[rMS-RPBEl] HgPb4Se4Te (I4mm) (remark: doubtful): density of states within about 0.4 eV of the Fermi level = 0.155 states/eV per atom
[r²SCAN+SOC] A15 Mo3Pt (Pm-3n), Pb substituting for Pt, 1 in 8: density of states within about 0.4 eV of the Fermi level = 0.915 states/eV per atom
[DFT-PBEsol] BHf3Ni2Rh3 (P-62m), neutral rhodium on the nickel site (RhNi), periodic cell with 27 atoms: density of states within about 0.4 eV of the Fermi level = 0.483 states/eV per atom
[DFT (r2SCAN)] Cu15Ni (P-6m2), neutral hydrogen at an interstitial site (H_i), periodic cell with 48 atoms: density of states within about 0.4 eV of the Fermi level = 0.330 states/eV per atom
[LAK] Hf3Si2 (P4/mbm): density of states within about 0.4 eV of the Fermi level = 0.578 states/eV per atom
[r²SCAN+rVV10] Co4CuFePdPt5 (Pm): density of states within about 0.4 eV of the Fermi level = 0.711 states/eV per atom, spin polarisation near the Fermi level = -56.63 %, largest spin moment on one atom = 3.350 μB
[MS1] Ta6TiW5 (Immm), neutral tantalum monovacancy (VTa) (next to 1 Ti and 7 W), periodic cell with 24 atoms: density of states within about 0.4 eV of the Fermi level = 0.941 states/eV per atom
[hybrid DFT (HSE06)] Ba2AgZn4Ge3 (P-4m2), Mg substituting for Ag, 1 in 4: density of states within about 0.4 eV of the Fermi level = 0.273 states/eV per atom
[HSE12s] NbPtSi (Pnma): density of states within about 0.4 eV of the Fermi level = 0.431 states/eV per atom
[LAK] ordered Sn0.5Ge0.5 (P-4m2), manganese incorporated on the tin sublattice (MnSn) (site 1 of 2), substitution level 1/16: density of states within about 0.4 eV of the Fermi level = 0.161 states/eV per atom, spin polarisation near the Fermi level = 13.24 %, net spin moment of the cell = 4.156 μB, largest spin moment on one atom = 4.094 μB
[HISS] Al2Zn13 (R-3m): density of states within about 0.4 eV of the Fermi level = 0.244 states/eV per atom
[optB86b-vdW] NiAs-type aluminium arsenide (P63/mmc) (remark: doubtful): density of states within about 0.4 eV of the Fermi level = 0.217 states/eV per atom
[DFT (r2SCAN)] Ge4Pd3PtY2 (C222): density of states within about 0.4 eV of the Fermi level = 0.466 states/eV per atom
[r²SCAN+rVV10] Mo3S6Se2V (P-6m2), chlorine incorporated on the sulfur sublattice (Cl_S) (site 2 of 3), substitution level 1/18: density of states within about 0.4 eV of the Fermi level = 0.238 states/eV per atom, spin polarisation near the Fermi level = 1.28 %, net spin moment of the cell = 3.653 μB, largest spin moment on one atom = 0.980 μB
[hybrid DFT (HSE06)] TaNb2W4Mo (Pmmm), neutral Mo vacancy, 32-atom cell: density of states within about 0.4 eV of the Fermi level = 0.505 states/eV per atom
[DFT-PBEsol] Ag6MgY (C2/m), lutetium incorporated on the yttrium sublattice (LuY), substitution level 1/4: density of states within about 0.4 eV of the Fermi level = 0.377 states/eV per atom